Calculated properties

We ran r2SCAN+rVV10 on a-Se50Ge25Sb25 (remark: a learned potential made the glass; this method failed its lab check; its conductivities tend to be low) and found that its Allen–Feldman thermal conductivity κAF at T = 100 K is 0.153 W/(m K), its Allen–Feldman thermal conductivity κAF at T = 150 K is 0.162 W/(m K), its Allen–Feldman thermal conductivity κAF at T = 200 K is 0.166 W/(m K), its Allen–Feldman thermal conductivity κAF at T = 250 K is 0.168 W/(m K), its Allen–Feldman thermal conductivity κAF at T = 400 K is 0.170 W/(m K) and its Allen–Feldman thermal conductivity κAF at T = 500 K is 0.170 W/(m K).
When a-Sb40Te28Se32 (at.%) is calculated with r2SCAN+rVV10 (remark: a learned potential made the glass; this method failed its lab check; its conductivities tend to be low), the Allen–Feldman thermal conductivity κAF at T = 600 K is 0.168 W/(m K).
We ran r2SCAN+rVV10 on a-B29C65N6 (at.%, 2.743 g/cc) (remark: a learned potential made the glass; this method failed its lab check; its conductivities tend to be low) and found that its Allen–Feldman thermal conductivity κAF at T = 600 K is 2.96 W/(m K).
When amorphous Ge31Ga11Se48Te10 is calculated with r2SCAN+rVV10 (remark: a learned potential made the glass; this method failed its lab check; its conductivities tend to be low), the Allen–Feldman thermal conductivity κAF at T = 100 K is 0.158 W/(m K), the Allen–Feldman thermal conductivity κAF at T = 150 K is 0.169 W/(m K), the Allen–Feldman thermal conductivity κAF at T = 200 K is 0.174 W/(m K), the Allen–Feldman thermal conductivity κAF at T = 250 K is 0.177 W/(m K), the Allen–Feldman thermal conductivity κAF at T = 400 K is 0.180 W/(m K) and the Allen–Feldman thermal conductivity κAF at T = 500 K is 0.180 W/(m K).
When a-As39Sb24Se37 (at.%) is calculated with r2SCAN+rVV10 (remark: a learned potential made the glass; this method failed its lab check; its conductivities tend to be low), the Allen–Feldman thermal conductivity κAF at T = 600 K is 0.161 W/(m K).
We ran r2SCAN+rVV10 on a-Si0.69Al0.31O0.74N0.74 (remark: a learned potential made the glass; this method failed its lab check; its conductivities tend to be low) and found that its Allen–Feldman thermal conductivity κAF at T = 600 K is 1.60 W/(m K).
When a-B32C63H5 (2.732 g/cc) is calculated with r2SCAN+rVV10 (remark: a learned potential made the glass; the glass is under strong stress; this method failed its lab check; its conductivities tend to be low), the Allen–Feldman thermal conductivity κAF at T = 600 K is 2.85 W/(m K).
We ran r2SCAN+rVV10 on a-(In2O3)0.421(Al2O3)0.167(ZnO)0.254(SnO2)0.159 (remark: a learned potential made the glass; this method failed its lab check; its conductivities tend to be low) and found that its Allen–Feldman thermal conductivity κAF at T = 100 K is 0.423 W/(m K), its Allen–Feldman thermal conductivity κAF at T = 150 K is 0.564 W/(m K), its Allen–Feldman thermal conductivity κAF at T = 200 K is 0.665 W/(m K), its Allen–Feldman thermal conductivity κAF at T = 250 K is 0.735 W/(m K), its Allen–Feldman thermal conductivity κAF at T = 400 K is 0.844 W/(m K) and its Allen–Feldman thermal conductivity κAF at T = 500 K is 0.877 W/(m K).
When a-Ge5Sb17Se78 (at.%) is calculated with r2SCAN+rVV10 (remark: a learned potential made the glass; this method failed its lab check; its conductivities tend to be low), the Allen–Feldman thermal conductivity κAF at T = 600 K is 0.138 W/(m K).
When a-Te80Sb20 is calculated with r2SCAN+rVV10 (remark: a learned potential made the glass; this method failed its lab check; its conductivities tend to be low), the Allen–Feldman thermal conductivity κAF at T = 600 K is 0.163 W/(m K).
We ran r2SCAN+rVV10 on amorphous Si40Al30P30 oxide (remark: a learned potential made the glass; this method failed its lab check; its conductivities tend to be low) and found that its Allen–Feldman thermal conductivity κAF at T = 100 K is 0.455 W/(m K), its Allen–Feldman thermal conductivity κAF at T = 150 K is 0.624 W/(m K), its Allen–Feldman thermal conductivity κAF at T = 200 K is 0.742 W/(m K), its Allen–Feldman thermal conductivity κAF at T = 250 K is 0.827 W/(m K), its Allen–Feldman thermal conductivity κAF at T = 400 K is 0.982 W/(m K) and its Allen–Feldman thermal conductivity κAF at T = 500 K is 1.04 W/(m K).
When a-Ge22Si14Te12Se52 (at.%) is calculated with r2SCAN+rVV10 (remark: a learned potential made the glass; this method failed its lab check; its conductivities tend to be low), the Allen–Feldman thermal conductivity κAF at T = 100 K is 0.127 W/(m K), the Allen–Feldman thermal conductivity κAF at T = 150 K is 0.135 W/(m K), the Allen–Feldman thermal conductivity κAF at T = 200 K is 0.139 W/(m K), the Allen–Feldman thermal conductivity κAF at T = 250 K is 0.141 W/(m K), the Allen–Feldman thermal conductivity κAF at T = 400 K is 0.143 W/(m K) and the Allen–Feldman thermal conductivity κAF at T = 500 K is 0.144 W/(m K).
We ran r2SCAN+rVV10 on a-Al0.75Mg0.25O1.18N0.13 (remark: a learned potential made the glass; this method failed its lab check; its conductivities tend to be low) and found that its Allen–Feldman thermal conductivity κAF at T = 600 K is 1.87 W/(m K).
When a-HfO2–ZrO2–BaO (79 mol% HfO2, 15 mol% ZrO2, 6 mol% BaO) is calculated with r2SCAN+rVV10 (remark: a learned potential made the glass; this method failed its lab check; its conductivities tend to be low), the Allen–Feldman thermal conductivity κAF at T = 600 K is 0.956 W/(m K).
We ran r2SCAN+rVV10 on a-H46Si54 (1.704 g/cc) (remark: a learned potential made the glass; this method failed its lab check; its conductivities tend to be low) and found that its Allen–Feldman thermal conductivity κAF at T = 600 K is 0.458 W/(m K).
We ran r2SCAN+rVV10 on a-(ZrO2)0.6(HfO2)0.347(Nb2O5)0.053 (remark: a learned potential made the glass; this method failed its lab check; its conductivities tend to be low) and found that its Allen–Feldman thermal conductivity κAF at T = 100 K is 0.429 W/(m K), its Allen–Feldman thermal conductivity κAF at T = 150 K is 0.609 W/(m K), its Allen–Feldman thermal conductivity κAF at T = 200 K is 0.743 W/(m K), its Allen–Feldman thermal conductivity κAF at T = 250 K is 0.838 W/(m K), its Allen–Feldman thermal conductivity κAF at T = 400 K is 0.992 W/(m K) and its Allen–Feldman thermal conductivity κAF at T = 500 K is 1.04 W/(m K).
We ran r2SCAN+rVV10 on a-Ag15Ge15Sb20Se50 (at.%) (remark: a learned potential made the glass; this method failed its lab check; its conductivities tend to be low) and found that its Allen–Feldman thermal conductivity κAF at T = 100 K is 0.164 W/(m K), its Allen–Feldman thermal conductivity κAF at T = 150 K is 0.174 W/(m K), its Allen–Feldman thermal conductivity κAF at T = 200 K is 0.178 W/(m K), its Allen–Feldman thermal conductivity κAF at T = 250 K is 0.180 W/(m K), its Allen–Feldman thermal conductivity κAF at T = 400 K is 0.183 W/(m K) and its Allen–Feldman thermal conductivity κAF at T = 500 K is 0.183 W/(m K).
When a-SiO2–SrO (91 mol% SiO2, 9 mol% SrO) is calculated with r2SCAN+rVV10 (remark: a learned potential made the glass; this method failed its lab check; its conductivities tend to be low), the Allen–Feldman thermal conductivity κAF at T = 100 K is 0.423 W/(m K), the Allen–Feldman thermal conductivity κAF at T = 150 K is 0.585 W/(m K), the Allen–Feldman thermal conductivity κAF at T = 200 K is 0.699 W/(m K), the Allen–Feldman thermal conductivity κAF at T = 250 K is 0.782 W/(m K), the Allen–Feldman thermal conductivity κAF at T = 400 K is 0.934 W/(m K) and the Allen–Feldman thermal conductivity κAF at T = 500 K is 0.990 W/(m K).
When a-Hf0.79Si0.21O1.8N0.14 is calculated with r2SCAN+rVV10 (remark: a learned potential made the glass; this method failed its lab check; its conductivities tend to be low), the Allen–Feldman thermal conductivity κAF at T = 100 K is 0.369 W/(m K), the Allen–Feldman thermal conductivity κAF at T = 150 K is 0.504 W/(m K), the Allen–Feldman thermal conductivity κAF at T = 200 K is 0.608 W/(m K), the Allen–Feldman thermal conductivity κAF at T = 250 K is 0.686 W/(m K), the Allen–Feldman thermal conductivity κAF at T = 400 K is 0.818 W/(m K) and the Allen–Feldman thermal conductivity κAF at T = 500 K is 0.861 W/(m K).
We ran r2SCAN+rVV10 on a-(HfO2)0.648(Al2O3)0.099(ZrO2)0.198(TiO2)0.055 (remark: a learned potential made the glass; this method failed its lab check; its conductivities tend to be low) and found that its Allen–Feldman thermal conductivity κAF at T = 600 K is 1.06 W/(m K).
When a-(Ta2O5)0.183(TeO2)0.817 is calculated with r2SCAN+rVV10 (remark: a learned potential made the glass; this method failed its lab check; its conductivities tend to be low), the Allen–Feldman thermal conductivity κAF at T = 100 K is 0.313 W/(m K), the Allen–Feldman thermal conductivity κAF at T = 150 K is 0.409 W/(m K), the Allen–Feldman thermal conductivity κAF at T = 200 K is 0.477 W/(m K), the Allen–Feldman thermal conductivity κAF at T = 250 K is 0.525 W/(m K), the Allen–Feldman thermal conductivity κAF at T = 400 K is 0.605 W/(m K) and the Allen–Feldman thermal conductivity κAF at T = 500 K is 0.631 W/(m K).
We ran r2SCAN+rVV10 on amorphous Zr45Ti27Ta21Lu7 oxide (remark: a learned potential made the glass; this method failed its lab check; its conductivities tend to be low) and found that its Allen–Feldman thermal conductivity κAF at T = 600 K is 1.13 W/(m K).
We ran r2SCAN+rVV10 on a-Ge13Te11Se27S49 (at.%) (remark: a learned potential made the glass; this method failed its lab check; its conductivities tend to be low) and found that its Allen–Feldman thermal conductivity κAF at T = 600 K is 0.131 W/(m K).
We ran r2SCAN+rVV10 on a-(In2O3)0.528(SnO2)0.283(ZnO)0.142(Al2O3)0.047 (remark: a learned potential made the glass; this method failed its lab check; its conductivities tend to be low) and found that its Allen–Feldman thermal conductivity κAF at T = 600 K is 0.915 W/(m K).